Within r²SCAN+rVV10//rev-vdW-DF2, the reaction SiOC(CH3)(CHC(CH3)(O))* → acac* + Si* on Ru/Si-terminated CsCl-type RuSi(110) (acac: acetylacetonate) (remark: the same calculation in rev-vdW-DF2 missed its lab check) is found to have an activation barrier from the adsorbed reactant of 1.10 eV.
the overall reaction RuCl4 (g) + 2H2 (g) → Ru (s) + 4HCl (g) was studied in r²SCAN+rVV10//rev-vdW-DF2 (remark: this method missed its lab check, putting depositions too far uphill), where its electronic reaction energy equals -1.86 eV, its reaction free energy with each gas at 1 bar (200 °C) equals -2.47 eV, its reaction free energy with each gas at 1 bar (300 °C) equals -2.60 eV and its reaction free energy with each gas at 1 bar (400 °C) equals -2.73 eV.
The band of the bend of CH bonded to two C (mixed with the bend of OH bonded to two Al and Hf; the 5th highest in wavenumber of 7 such; one mode per cell) at the reacting site after the step O-H* + Hf(MeCp)2Me(OMe) → O-Hf(MeCp)2(OMe)* + CH4 on hydroxylated α-Al$_2$O$_3$(0001) surface with 15.3 bridging OH groups per nm² (supercell cross-section 1.4 nm²) was studied in DFT (PBEsol) (remark: not checked against measurements; the product may have lower forms; rough, from few k-points), where its infrared intensity (per cell, summed over both in-plane directions) equals 17 km/mol.
Within DFT-LDA, anatase-phase TiO$_2$ ((112) film coherently strained by 0% in plane, I41/amd, undistorted anatase frame with a ≤ b, monodomain at 0 K and fixed strain) (remark: the same calculation in r2SCAN+rVV10 missed its lab check) is found to have a mean static permittivity of 44.6, a static permittivity normal to the film of 46.9, a static permittivity along a of 53.2, a static permittivity along b of 53.2 and a static permittivity along c of 27.4.
Within BEEF-vdW on rev-vdW-DF2 geometries, an ordered monolayer of the thiol C8H18S (R-SH → RS* + ½ H2, R = octyl) on clean W(110) single-crystal surface (4.72 molecules/nm², 1 per cell) (remark: not checked against measurements) is found to have a reaction energy per molecule (from the uncoated surface and the gas, negative if favourable) of -2.53 eV and a work function of the uncoated surface of 5.07 eV.
Within scalar-relativistic PBE0, the P–Bi pair (neutral atoms, isolated) (lowest state identified, atoms colliding head-on, vs. initial relative kinetic energy) (remark: not checked against measurements) is found to have a distance of closest approach (at 300 eV) of 0.852 Å, a distance of closest approach (at 1000 eV) of 0.608 Å and a distance of closest approach (at 3000 eV) of 0.4222 Å.
the gas-phase ion-pair formation e⁻ + SnMeBr3 → SnBr3⁻ + CH3⁺ + e⁻ was studied in PBE0-D3(BJ)//ωB97X-D3(BJ) (remark: not checked against measurements), where its thermochemical threshold energy at 0 K equals 8.74 eV.
(CH3)3CNH2 adsorbed on Mo(111) was studied in rev-vdW-DF2, where its shortest bond from adsorbate N to surface Mo equals 2.30 Å, its C-C bond length within the adsorbate equals 1.53 Å and its C-N bond length within the adsorbate equals 1.50 Å.
An In atom (bonded to 5 O and 1 H; to 6 O without the defect; 1.96 Å from the defect) at an O vacancy holding one H (charge +1; as H on metal; the missing O was bonded to 2 Ga and 1 Zn; nearest metals Ga at 1.8 Å, Ga at 2.0 Å, Zn at 2.7 Å, Zn at 2.9 Å and Zn at 3.2 Å) in a-InGaZnO$_4$ cooled at a rate of 3 × 10¹² K/s was studied in r2SCAN meta-GGA (remark: not checked against measurements; a learned potential made the glass; without the cell's charged background, about 0.2 eV higher per unit of positive charge; with the core hole its sign may differ), where its initial-state In 1s binding-energy shift (relative to its element's mean in the defect-free film) equals 0.44 eV and its initial-state In 1s binding-energy shift (relative to the same atom without the defect) equals 0.20 eV.
Within r²SCAN ΔSCF, an In atom (with a share of the trapped electrons; neighbours O at 2.12, 2.14, 2.15, 2.21 and 2.25 Å; nearest metal Zn at 3.18 Å; 2.26 Å from the defect) at an O vacancy (charge 0; the missing O was bonded to 4 In; nearest metals In at 1.7 Å, In at 2.3 Å, In at 2.6 Å, In at 2.7 Å and Ga at 3.4 Å) in amorphous In-Ga-Zn oxide (In:Ga:Zn = 10:1:1) (remark: not checked against measurements; a learned potential made the glass; it may ionize in a larger cell) is found to have a core-level In 3d binding-energy shift (relative to its element's mean in the defect-free film) of -0.39 eV.
Interstitial O next to interstitial O in bixbyite In2O3 (Ia-3) (charge 0) was studied in r2SCAN meta-GGA (remark: such values missed their lab check, which had only other elements), where its initial-state In 3d binding-energy shift from the perfect crystal (one atom 2.1 Å from the defect's centre, the lower in value of 2 sorts there) equals -0.11 eV, its initial-state In 3d binding-energy shift from the perfect crystal (one atom 2.1 Å from the defect's centre, the higher in value of 2 sorts there) equals 0.02 eV, its initial-state In 3d binding-energy shift from the perfect crystal (one atom 2.9 Å from the defect's centre, the lower in value of 2 sorts there) equals -0.17 eV and its initial-state In 3d binding-energy shift from the perfect crystal (one atom 2.9 Å from the defect's centre, the higher in value of 2 sorts there) equals -0.09 eV.
the surface reaction Mo(NH$_2$)(CO)(ads) → Mo(CO)(ads) + NH$_2$(ads) on Mo/N-terminated β-Mo$_2$N(001) was studied in rev-vdW-DF2, where its Mo-N distance in the transition state (breaking bond) equals 2.81 Å, its magnitude of the transition state's imaginary frequency (rigid slab) equals 195 cm-1, its net Bader charge on the adsorbate in the transition state equals -0.75 e and its zero-point correction to the forward barrier equals -0.04 eV.
The reaction Ru(chd)(CO)3 → Ru(chd)(CO)2* + CO* (Ru(chd)(CO)3 = tricarbonyl(1,3-cyclohexadiene)ruthenium) on clean (100)-oriented TiN surface (simulation cell cross-section 1.16 nm²) was studied in r²SCAN+rVV10 (remark: not checked against measurements), where its reaction energy (from the separated reactants to the adsorbed products, with the surface annealed) equals -1.57 eV.
Within PBEsol on HSE06 geometries, a N substitutional on O in cubic Y$_2$O$_3$ (charge +2, spin 1/2, about C1 symmetry, nucleus: Y with 5 O at 2.17 to 2.28 Å and 1 N at 2.55 Å, 2.55 Å from the atom with the most spin, mean of 2 alike) (remark: the isotropic part lacks core polarization) is found to have an isotropic ⁸⁹Y hyperfine coupling a of -12.6 MHz and an axial ⁸⁹Y hyperfine coupling b (A∥ = a + 2b) of -3.09 MHz.
Within rev-vdW-DF2, W_Co in CoSi$_2$(111) (Si-terminated, site depth 3.8 Å) (optimized geometry has W off its nominal site) (remark: this method missed its lab check on pure metals; the thin clean slab is slightly more stable with its upper planes slid) is found to have a substitution energy (W taken from solid W, Co returned to ferromagnetic solid Co) of 2.64 eV.
P21/c ZrO$_2$ with 6.25% of the cations replaced by Ba, charge-balanced by O vacancies at 3.12% site concentration (cell and ions relaxed to zero stress, single Zr$_{30}$Ba$_2$O$_{62}$ SQS cell) was studied in DFT (PBEsol) (remark: not checked against measurements), where its energy relative to the polar Pca21 phase equals -25.5 meV per formula unit.